Calculated properties

We ran DFT-PBEsol on the (010) surface of Sr3SSe2 [Immm] (12.3 Å film) and found that its electron affinity is 2.38 eV. We ran DFT-r2SCAN on MgHf2Ti3Ni6 [Immm] and found that its E_f is -0.38 eV/atom. When NbV2Mo [P4/mmm] is calculated with DFT-PBEsol, the ΘD (elastic) is 251.1 K. We ran DFT-r2SCAN on the (11-20) surface of ordered Ba2Si0.5Ge0.5 [R-3m] (5.5 Å film) and found that its ⟨dNN⟩ is 3.213 Å, its extent of the slab's atomic coordinates along the surface normal is 2.878 Å and its closest atom–atom distance is 3.206 Å. When the (10-11) surface of Ag4Cu [R-3m] (9.8 Å film) is calculated with DFT-HSE06, the work function φ is 4.13 eV. We ran DFT-HSE06 on the (111) surface of Mn2Rh6B [Fm-3m] (17.9 Å film) and found that its theoretical energy band gap is 0.00 eV. When zinc at the nickel position (Zn_Ni) (site 2 of 3) in MnFe3PtNi3 [Imm2] (16.7% Zn) is calculated with MGGAC, the electronic density of states near the Fermi level (within about 0.4 eV) is 0.613 states/eV per atom, the near-EF spin polarization is -54.48 %, the M_tot per cell is 28.21 Bohr magnetons and the maximum site-projected spin moment is 3.577 Bohr magnetons. We ran DFT-HSE06 on the (110) surface of MoRu2Si [P4/mmm] (4.0 Å film) (remark: doubtful: it includes the strain energy of another functional's geometry) and found that its γ_surf is 2.77 J/m2. When neutral gallium on the phosphorus site (Ga_P) (site 1 of 2) in ordered GaP0.25As0.375Sb0.375 [Pm] (32-atom cell) is calculated with DFT-r2SCAN, the average outward movement of the atoms coordinating the defect site is 0.027 Å and the largest displacement of a host atom is 0.085 Å. We ran r²SCAN+SOC on silver at the gold position (Ag_Au) (12-fold site) in Sr2Pd5Au5 [Pmmm] (1 in 10) (remark: doubtful: it includes the strain energy of another functional's geometry) and found that its ΔE_sub is 0.34 eV. When a thin film exposing the (0001) face of titanium digermanide (about 11 Å thick, with Ta for the outermost Ti) is calculated with HSE12s, the electronic density of states near the Fermi level (within about 0.2 eV) is 0.568 states/eV per atom. We ran AM05 on cubic Laves phase TiCr2 and found that its electronic density of states near the Fermi level (within about 0.4 eV) is 0.661 states/eV per atom. When calcium at the magnesium position (Ca_Mg) (site 2 of 3) in SrMg9Y2 [C2/m] (1 in 27) is calculated with DFT-HSE06 (remark: doubtful: it includes the strain energy of another functional's geometry), the ΔE_sub is 0.57 eV. We ran DFT-r2SCAN on a (100) film of Fe5Pt5Pd2 (about 12 Å thick (on the ordered crystal's own axes)) and found that its electronic density of states near the Fermi level (within about 0.2 eV) is 0.655 states/eV per atom, its near-EF spin polarization is -42.83 % and its maximum site-projected spin moment is 3.426 Bohr magnetons. We ran DFT-PBEsol on the (110) surface of Ca4LaSe5 [I4/mmm] (8.9 Å film) and found that its work function φ is 2.59 eV. When the (100) surface of CeCoGe [P4/nmm] (6.1 Å film) is calculated with DFT-PBEsol, the γ_surf is 1.28 J/m2. We ran SOGGA on neutral fluorine at an interstitial site (F_i) in GeBiTe3 [P-1] (30-atom cell, from the pure elements) (remark: doubtful: it includes the strain energy of another functional's geometry) and found that its formation energy is -3.02 eV. We ran HSE12s on barium at the lanthanum position (Ba_La) in LaPdP [P6_3/mmc] (1 in 8) (remark: doubtful) and found that its electronic density of states near the Fermi level (within about 0.4 eV) is 0.136 states/eV per atom. We ran DFT-r2SCAN on Ca6RuO8 [Fm-3m] and found that its lattice parameter a is 9.425 Å. When Mg2HfPt3 [P-3m1] is calculated with DFT-PBEsol, the softest optical mode frequency at q = 0 (negative if unstable) is 17.80 cm⁻¹. When the (010) surface of copper molybdate-III [P-1] (14.5 Å film) is calculated with v2-sregTM (remark: not the ground state), the ionization potential is 6.84 eV. We ran DFT-PBEsol on Rh2AgGa2 [P4/mbm] and found that its E_f is -0.46 eV/atom. When a neutral Pt vacancy in PtPd4Se8 [R-3m] (52-atom cell) is calculated with r²SCAN+SOC (remark: doubtful), the electronic density of states near the Fermi level (within about 0.4 eV) is 0.375 states/eV per atom. When the (010) surface of lithium monophosphide [P2_1/c] (9.8 Å film) is calculated with DFT (LDA), the work function φ is 4.42 eV.